First-principles data

r2SCAN on r2SCAN+rVV10 geometries predicts that a surface Ti atom (bonded to 8 Si, and to N of the adsorbate; level with the adsorbate-free surface's top heavy atom) beside intact adsorbed NF3 on bare, unpassivated (001) surface of the C54 polymorph of TiSi₂ (coverage 0.64 per nm²) (remark: the thin slab distorts; the surface is metastable, as it has a lower form; at best metastable, as a reacted form is lower) has a Bader charge of Ti (ground state) of 1.24 e and a Bader charge of Ti (with the core hole, counting its charge) of 0.84 e.

r2SCAN on r2SCAN+rVV10 geometries predicts that a surface Ti atom (bonded to 3 O, and to O of the adsorbate; 0.6 Å above the adsorbate-free surface's top heavy atom) beside intact adsorbed OH on O-terminated TiN(111) (1 ML of O on the sites of the next N layer, with H on one third of the O atoms) (coverage 1.08 per nm²) (remark: an idealized termination; at best metastable, as a reacted form is lower; a bond of the surface opens) has a Bader charge of Ti (ground state) of 2.20 e and a Bader charge of Ti (with the core hole, counting its charge) of 1.82 e.